Relaxed structures from a DFT study of these cases:
- tetrakis(tert-butoxo)hafnium adsorbed on amorphous Si2N2O with 1.7 NH2, 3.4 OH and 3.4 NH per nm²
- the reaction O-H* + Hf(OtBu)4 → O-Hf(OtBu)3* + tBuOH (Hf(OtBu)4 = tetrakis(tert-butoxo)hafnium) on amorphous Si2N2O with 1.7 NH2, 3.4 OH and 3.4 NH per nm²
- the reaction N-H* + Hf(OtBu)4 → N-Hf(OtBu)3* + tBuOH (Hf(OtBu)4 = tetrakis(tert-butoxo)hafnium) on amorphous Si2N2O with 1.7 NH2, 3.4 OH and 3.4 NH per nm²

They can include metastable forms and reference structures, such as a clean host or a free molecule. Learned potentials proposed many of the starting structures, and made any amorphous part.

A slab (H24N38O18Si35), relaxed in r2SCAN+rVV10 with the first 43 atoms held:
115
Lattice="10.922 0 0 0.0679 10.7905 0 0 0 35" pbc="T T F"
H 0.708 9.594 6
H 10.115 7.177 6.79
N 0.896 10.101 6.853
H 7.608 5.787 6.981
H 4.85 7.588 7.139
H 3.106 3.447 7.18
H 0.412 4.178 7.15
H 6.426 8.573 7.28
H 3.903 5.499 7.486
H 7.761 3.693 7.649
O 9.733 1.228 7.785
H 4.053 0.94 7.923
N 7.094 8.241 7.956
Si 10.594 10.637 7.956
N 2.712 3.195 8.079
Si 4.576 6.609 8.206
Si 7.427 6.565 8.23
Si 10.137 7.73 8.165
N 9.49 9.339 8.226
N 7.232 0.273 8.261
Si 1.631 9.395 8.302
H 3.095 9.39 8.338
N 7.762 3.068 8.436
Si 1.142 3.917 8.402
H 6.286 0.528 8.525
Si 8.35 1.5 8.583
N 0.922 7.84 8.628
Si 3.59 1.934 8.909
Si 7.85 9.495 8.861
N 6.018 6.035 9.082
N 8.939 6.819 9.06
N 0.775 10.541 9.269
N 3.588 7.161 9.469
O 0.424 2.97 9.571
N 1.164 5.246 9.554
Si 1.85 6.815 9.665
O 4.874 2.335 9.835
O 2.588 1.441 10.069
Si 8.107 3.356 10.133
N 8.503 1.684 10.304
N 9.365 4.446 10.44
Si 9.002 6.091 10.548
Si 0.161 4.258 10.594
Si 1.454 0.439 10.606
N 7.658 9.64 10.605
Si 6.182 5.486 10.739
N 6.684 3.836 10.949
Si 7.772 0.521 11.238
Si 3.832 7.168 11.184
Si 5.576 2.576 11.276
O 10.326 6.677 11.261
N 2.106 7.252 11.347
O 2.426 10.018 11.267
N 7.535 6.305 11.429
O 4.792 5.876 11.5
N 0.424 1.028 11.889
N 6.264 1.106 11.914
O 4.406 8.355 12.146
Si 1.767 8.766 12.06
N 0.101 9.094 12.113
N 0.49 4.028 12.287
Si 7.962 9.179 12.306
O 4.64 3.31 12.368
N 8.783 10.712 12.528
Si 10.381 7.615 12.597
Si 10.447 10.608 12.684
Si 0.81 2.432 12.838
Si 8.074 6.272 13.113
N 8.778 7.893 13.066
N 2.421 2.235 13.325
Si 5.883 0.227 13.376
N 6.601 9.398 13.358
Si 3.666 3.335 13.626
Si 3.966 9.019 13.616
N 9.111 5.13 13.654
Si 10.77 5.08 13.689
N 0.421 6.753 13.698
N 2.309 8.706 13.705
N 4.273 10.723 13.686
O 10.865 2.172 14.228
O 3.344 4.829 14.172
N 6.718 6.551 14.185
O 10.645 10.49 14.334
Si 3.166 1.099 14.402
O 6.554 1.064 14.629
Si 6.408 8.25 14.637
Si 1.398 7.686 14.76
O 6.42 3.808 14.883
N 4.252 2.362 14.96
N 4.759 8.345 14.976
N 0.737 4.547 15.093
Si 0.263 0.923 15.215
Si 6.287 5.341 15.201
Si 5.891 2.313 15.405
H 4.221 7.613 15.44
H 10.908 9.192 15.435
N 1.939 0.642 15.498
Si 2.315 5.047 15.472
H 0.378 3.743 15.582
N 2.404 6.72 15.782
H 8.241 8.441 15.902
O 0.533 8.518 15.875
O 7.286 8.529 15.992
H 2.169 10.645 16.116
H 9.493 1.182 16.628
H 3.226 3.362 16.553
O 10.449 1.072 16.65
N 5.687 5.699 16.705
H 2.197 6.946 16.75
O 2.933 4.261 16.776
N 6.363 2.192 17.024
H 4.919 5.164 17.1
H 5.743 6.642 17.064
H 6.354 1.299 17.49
H 6.303 2.957 17.676

A slab (C16H60HfN38O22Si35), relaxed in r2SCAN+rVV10 with the first 43 atoms held:
172
Lattice="10.922 0 0 0.0679 10.7905 0 0 0 35" pbc="T T F"
H 0.708 9.594 6
H 10.115 7.177 6.79
N 0.896 10.101 6.853
H 7.608 5.787 6.981
H 4.85 7.588 7.139
H 3.106 3.447 7.18
H 0.412 4.178 7.15
H 6.426 8.573 7.28
H 3.903 5.499 7.486
H 7.761 3.693 7.649
O 9.733 1.228 7.785
H 4.053 0.94 7.923
N 7.094 8.241 7.956
Si 10.594 10.637 7.956
N 2.712 3.195 8.079
Si 4.576 6.609 8.206
Si 7.427 6.565 8.23
Si 10.137 7.73 8.165
N 9.49 9.339 8.226
N 7.232 0.273 8.261
Si 1.631 9.395 8.302
H 3.095 9.39 8.338
N 7.762 3.068 8.436
Si 1.142 3.917 8.402
H 6.286 0.528 8.525
Si 8.35 1.5 8.583
N 0.922 7.84 8.628
Si 3.59 1.934 8.909
Si 7.85 9.495 8.861
N 6.018 6.035 9.082
N 8.939 6.819 9.06
N 0.775 10.541 9.269
N 3.588 7.161 9.469
O 0.424 2.97 9.571
N 1.164 5.246 9.554
Si 1.85 6.815 9.665
O 4.874 2.335 9.835
O 2.588 1.441 10.069
Si 8.107 3.356 10.133
N 8.503 1.684 10.304
N 9.365 4.446 10.44
Si 9.002 6.091 10.548
Si 0.161 4.258 10.594
Si 1.453 0.444 10.6
N 7.649 9.649 10.622
Si 6.186 5.494 10.746
N 6.687 3.84 10.943
O 10.34 6.674 11.24
Si 3.843 7.187 11.181
Si 7.772 0.53 11.252
Si 5.582 2.581 11.276
N 2.115 7.263 11.345
O 2.432 10.028 11.261
N 7.534 6.314 11.439
O 4.801 5.902 11.506
N 0.425 1.035 11.882
N 6.284 1.128 11.961
Si 1.76 8.776 12.04
O 4.424 8.392 12.126
N 0.096 9.103 12.072
O 4.629 3.348 12.324
N 0.491 4.022 12.274
Si 7.962 9.19 12.336
N 8.785 10.726 12.545
Si 10.379 7.625 12.564
Si 10.451 10.61 12.666
Si 0.82 2.431 12.833
Si 8.055 6.29 13.139
N 8.792 7.899 13.053
N 2.434 2.259 13.305
Si 5.923 0.26 13.448
N 6.644 9.408 13.466
Si 3.67 3.386 13.587
N 9.114 5.136 13.618
Si 10.768 5.091 13.626
Si 3.956 9.069 13.577
N 0.424 6.763 13.662
N 2.302 8.735 13.685
N 4.298 10.764 13.677
O 3.276 4.864 14.104
O 10.889 2.15 14.238
N 6.801 6.551 14.308
O 10.687 10.475 14.308
Si 3.208 1.151 14.38
O 6.552 1.106 14.719
Si 1.393 7.693 14.723
Si 6.358 8.197 14.683
N 4.281 2.436 14.917
N 4.713 8.383 14.937
O 6.572 3.847 15.016
N 0.699 4.548 15.029
Si 0.318 0.889 15.2
Si 5.903 2.412 15.447
H 0.408 3.667 15.412
Si 2.263 5.028 15.408
H 10.897 9.192 15.377
N 1.996 0.672 15.484
Si 6.637 5.372 15.53
H 4.105 7.881 15.568
H 9.176 3.829 15.656
H 4.456 6.232 15.833
N 2.366 6.701 15.757
O 0.515 8.521 15.833
H 9.856 6.356 15.988
H 2.261 10.723 16.148
O 7.008 8.416 16.241
H 7.973 8.439 16.295
H 3.257 3.356 16.417
N 5.205 5.866 16.413
H 9.577 0.999 16.67
O 10.538 0.951 16.66
C 9.185 3.753 16.743
O 2.819 4.181 16.701
H 2.168 6.914 16.73
O 7.539 5.547 16.943
H 4.767 5.131 16.969
N 6.158 2.312 17.127
H 8.462 3 17.058
H 10.17 3.431 17.081
C 9.835 6.185 17.063
H 4.596 10.414 17.088
H 2.495 8.992 17.188
C 8.872 5.073 17.406
H 10.846 5.931 17.383
H 9.534 7.101 17.573
H 5.777 1.558 17.673
H 6.257 3.148 17.683
H 9.683 9.302 17.861
Hf 6.21 7.083 18.143
H 8.256 10.351 18.072
C 4.507 10.555 18.17
C 2.478 9.101 18.271
H 3.843 0.658 18.372
O 4.688 8.209 18.428
H 1.824 9.941 18.517
C 9.082 9.853 18.59
H 5.513 10.687 18.577
H 2.038 8.195 18.695
C 3.887 9.315 18.8
C 8.775 4.858 18.909
H 9.728 10.618 19.025
H 8.043 4.086 19.145
O 7.637 8.005 19.063
H 3.188 4.826 19.21
H 9.753 4.529 19.266
O 5.728 5.619 19.308
H 8.507 5.77 19.44
H 4.93 3.108 19.632
H 10.227 7.57 19.611
C 8.531 8.923 19.667
H 3.3 6.422 19.969
C 3.488 5.357 20.116
H 6.975 10.313 20.237
C 9.665 8.153 20.341
C 3.87 9.434 20.321
C 4.97 5.126 20.4
C 5.249 3.631 20.536
H 3.306 10.317 20.628
H 6.315 3.453 20.69
H 4.885 9.516 20.709
C 7.762 9.725 20.713
H 3.398 8.556 20.766
H 10.355 8.846 20.828
H 2.872 5.005 20.947
H 9.265 7.474 21.096
H 8.427 10.41 21.242
H 4.703 3.21 21.383
H 7.303 9.051 21.44
H 5.228 6.941 21.538
C 5.413 5.871 21.656
H 6.482 5.723 21.82
H 4.872 5.519 22.537

A slab (C16H60HfN38O22Si35), relaxed in r2SCAN+rVV10 with the first 43 atoms held:
172
Lattice="10.922 0 0 0.0679 10.7905 0 0 0 35" pbc="T T F"
H 0.708 9.594 6
H 10.115 7.177 6.79
N 0.896 10.101 6.853
H 7.608 5.787 6.981
H 4.85 7.588 7.139
H 3.106 3.447 7.18
H 0.412 4.178 7.15
H 6.426 8.573 7.28
H 3.903 5.499 7.486
H 7.761 3.693 7.649
O 9.733 1.228 7.785
H 4.053 0.94 7.923
N 7.094 8.241 7.956
Si 10.594 10.637 7.956
N 2.712 3.195 8.079
Si 4.576 6.609 8.206
Si 7.427 6.565 8.23
Si 10.137 7.73 8.165
N 9.49 9.339 8.226
N 7.232 0.273 8.261
Si 1.631 9.395 8.302
H 3.095 9.39 8.338
N 7.762 3.068 8.436
Si 1.142 3.917 8.402
H 6.286 0.528 8.525
Si 8.35 1.5 8.583
N 0.922 7.84 8.628
Si 3.59 1.934 8.909
Si 7.85 9.495 8.861
N 6.018 6.035 9.082
N 8.939 6.819 9.06
N 0.775 10.541 9.269
N 3.588 7.161 9.469
O 0.424 2.97 9.571
N 1.164 5.246 9.554
Si 1.85 6.815 9.665
O 4.874 2.335 9.835
O 2.588 1.441 10.069
Si 8.107 3.356 10.133
N 8.503 1.684 10.304
N 9.365 4.446 10.44
Si 9.002 6.091 10.548
Si 0.161 4.258 10.594
Si 1.453 0.444 10.6
N 7.649 9.649 10.622
Si 6.186 5.494 10.746
N 6.687 3.84 10.943
O 10.34 6.674 11.239
Si 3.842 7.187 11.181
Si 7.772 0.53 11.252
Si 5.582 2.581 11.276
N 2.115 7.263 11.345
O 2.432 10.028 11.261
N 7.534 6.314 11.439
O 4.8 5.902 11.506
N 0.425 1.034 11.882
N 6.284 1.128 11.961
Si 1.76 8.776 12.041
O 4.424 8.392 12.127
N 0.096 9.103 12.073
O 4.629 3.349 12.324
N 0.491 4.022 12.274
Si 7.962 9.19 12.336
N 8.785 10.726 12.545
Si 10.379 7.625 12.563
Si 10.451 10.611 12.667
Si 0.82 2.431 12.833
Si 8.056 6.29 13.139
N 8.792 7.899 13.053
N 2.434 2.259 13.304
Si 5.923 0.261 13.447
N 6.644 9.408 13.466
Si 3.669 3.386 13.586
N 9.115 5.136 13.617
Si 10.768 5.091 13.626
Si 3.955 9.069 13.577
N 0.424 6.762 13.662
N 2.301 8.735 13.685
N 4.298 10.764 13.676
O 3.276 4.865 14.104
O 10.89 2.151 14.237
N 6.801 6.551 14.309
O 10.687 10.476 14.309
Si 3.208 1.152 14.379
O 6.552 1.107 14.718
Si 1.392 7.692 14.723
Si 6.358 8.198 14.683
N 4.28 2.436 14.917
N 4.713 8.383 14.937
O 6.571 3.848 15.015
N 0.7 4.547 15.029
Si 0.319 0.89 15.201
Si 5.902 2.412 15.446
H 0.408 3.668 15.414
Si 2.263 5.028 15.408
H 10.896 9.192 15.377
N 1.997 0.673 15.483
Si 6.635 5.372 15.529
H 9.173 3.829 15.65
H 4.106 7.889 15.575
H 4.456 6.236 15.833
N 2.365 6.701 15.758
O 0.513 8.52 15.833
H 9.857 6.352 15.991
O 7.007 8.417 16.241
H 2.263 10.73 16.153
H 7.972 8.447 16.297
H 3.257 3.357 16.418
N 5.204 5.868 16.412
H 9.581 0.997 16.676
O 10.542 0.954 16.662
C 9.182 3.749 16.736
O 2.82 4.183 16.701
H 2.165 6.914 16.73
O 7.538 5.544 16.942
H 8.458 2.996 17.049
H 4.764 5.134 16.968
N 6.157 2.312 17.126
H 10.166 3.426 17.073
C 9.835 6.178 17.065
H 4.604 10.41 17.076
H 2.5 8.998 17.181
C 8.87 5.066 17.404
H 10.845 5.921 17.386
H 9.536 7.093 17.577
H 5.768 1.562 17.671
H 6.254 3.15 17.681
H 9.681 9.293 17.853
Hf 6.211 7.081 18.143
H 8.257 10.345 18.065
C 4.519 10.553 18.158
C 2.484 9.109 18.264
H 3.861 0.66 18.362
O 4.689 8.208 18.422
H 1.831 9.95 18.508
C 9.084 9.847 18.582
H 5.528 10.678 18.561
H 2.041 8.204 18.689
C 3.893 9.318 18.792
C 8.772 4.846 18.906
H 9.732 10.612 19.012
H 8.033 4.079 19.138
O 7.636 8.003 19.065
H 3.171 4.871 19.206
H 9.747 4.505 19.26
O 5.725 5.619 19.308
H 8.512 5.758 19.441
H 4.878 3.119 19.601
H 10.224 7.562 19.607
C 8.534 8.922 19.664
H 3.313 6.455 19.986
C 3.482 5.385 20.119
H 6.982 10.317 20.234
C 9.668 8.152 20.337
C 3.879 9.441 20.313
C 4.961 5.125 20.396
C 5.213 3.624 20.51
H 3.322 10.329 20.619
H 6.277 3.424 20.655
H 4.895 9.515 20.699
C 7.769 9.729 20.709
H 3.401 8.567 20.76
H 10.363 8.844 20.817
H 2.863 5.032 20.947
H 9.268 7.478 21.097
H 8.438 10.415 21.233
H 4.665 3.202 21.355
H 7.312 9.059 21.44
H 5.254 6.92 21.555
C 5.42 5.846 21.659
H 6.486 5.677 21.819
H 4.873 5.493 22.537
